{"formula": "dimorphite (As4S3)", "sg": "Pnma", "xc": "HSEsol", "incompressibility [GPa]": 6, "experimental value": "bulk modulus 17 GPa (dimorphite, isothermal, static compression)"}
{"formula": "beta-K3AlF6", "xc": "MACE-MPA-0 (a learned potential that was trained on PBE), at its own relaxed structure and not DFT's", "volume [Å³/atom]": 16}